DFT results

crystal & system & method & remark & result \\
\hline
AlMe3 adsorbed on zinc-blende ZnS(110), with one H2S for each top Zn, a third of them split into SH and H & molecular adsorption, coverage 0.82 nm⁻² & rev-vdW-DF2//r²SCAN+rVV10 & not checked against measurements & adsorption energy referenced to half a gas-phase Al2Me6 dimer -0.41 eV \\
one Ar atom on free-standing monolayer h-BN with a four-atom hole (one N and its three neighbours) whose 6 rim atoms each carry one H & - & rev-vdW-DF2 on r²SCAN+rVV10 geometries & r2SCAN+rVV10 missed its lab check on the few such cases measured & energy of the physisorbed state relative to the separated adsorbate and surface -0.113 eV \\
BH$_{3}$/RuAl(110), clean surface & molecular adsorption, coverage 1.00 nm⁻² & vdW-DF2 & the same calculation in r2SCAN+rVV10 missed its lab check; partly dissociated, with a bond stretched by over 18% & adsorption energy referenced to half a gas-phase B$_{2}$H$_{6}$ molecule -0.85 eV \\
AlCl3 adsorbed on bare tetragonal SrTiO3(001), TiO2-ended & coverage 0.83 per nm², intact & r²SCAN+rVV10 & not checked against measurements; partly dissociated, with a bond stretched by over 18%; the real surface's reconstruction is left out & adsorption energy referenced to half a gas-phase Al$_{2}$Cl$_{6}$ molecule -3.31 eV \\